Computed values

Task: estimate the SevenNet-l3i5 (machine-learned potential) result for GeSiO4 (P21/c, monoclinic).
Answer: volume 8.8 A^3/atom

Task: estimate the GFN1-xTB (tight binding) result for osbornite (TiN) (uniaxial [110] strain of +1%).
Answer: frequency of the lowest Γ-point optical mode (negative values denote imaginary frequencies) 279.6 cm^-1

Task: estimate the DFT-PBEsol result for InAlPAs (R3m, rhombohedral) ((10-10) biaxial strain, ε = -2%).
Answer: a-axis lattice constant 4.102 Å, lattice parameter c 19.70 Å, mass per unit volume 4.379 g/cm^3, average nearest-neighbour interatomic distance 2.444 Å, d_min(As–first shell) 2.416 Å and distance from arsenic to the furthest atom in its first coordination sphere 2.553 Å

Task: estimate the DFT-PBEsol result for Ti4Ir5Ni (P4/mmm, tetragonal) (remark: doubtful).
Answer: net spin moment 0.01 μB/atom

Q: What does RPBE give for A15 V3Ir?
A: The mean density of states in a window of roughly ±0.2 eV centred on EF is 0.686 states/eV per atom.

Task: estimate the RPBE result for KLaSn2O6 (P4/mmm, tetragonal).
Answer: calculated energy gap 1.64 eV

Q: What does PET-OMat-S (machine-learned potential) give for MgZnSe2 (P3m1, trigonal)?
A: The heat of formation is -0.97 eV/atom.

Q: What does WC give for Zr2HfNb2N5 (R3m, rhombohedral)?
A: The heat of formation is -1.86 eV/atom.

Q: What does DFT-PBE give for Al6PAs3Sb2 (P3m1, trigonal)?
A: The heat of formation is -0.35 eV/atom.

Task: estimate the PET-OMat-S (machine-learned potential) result for TaVO5 (P21/m) (+3% biaxial strain in the (010) plane, other dimensions held).
Answer: strain energy 20.92 meV atom⁻¹ and ⟨σ∥⟩ (tension positive) 7.526 GPa

Q: What does DFT-PBEsol give for BaHf2O5 (C2/m, monoclinic) (uniaxial [010] strain of +0.75%)?
A: The distance from hafnium to the furthest atom in its first coordination sphere is 2.339 Å and the mean strain normal to the load axis is -0.260 %.

Task: estimate the DFT (r2SCAN) result for Li2W2O7 (P-1, triclinic) ((001) biaxial strain, ε = -1%).
Answer: me* 3.57 m0

Q: What does DFT-PBEsol give for Ta2CrN3 (P-62m, hexagonal) (6 GPa)?
A: The volume is 10.4 A^3/atom.

Task: estimate the DFT (r2SCAN) result for BaSrZr2O6 (Imm2) (at 16 GPa).
Answer: a-axis lattice constant 5.714 Å, lattice constant b 8.036 Å, lattice parameter c 5.775 Å, mass per unit volume 6.305 g/cm^3, average nearest-neighbour interatomic distance 2.140 Å and d_min(Sr–first shell) 2.455 Å

Q: What does DFT-PBE give for MoMn3O8 (P2/m)?
A: The volume is 9.9 A^3/atom.

Task: estimate the DFT-PBEsol result for LiPdSi2 (Cmcm) (on the lattice of LiNiSi2).
Answer: mean density of states in a window of roughly ±0.2 eV centred on EF 0.354 states/eV per atom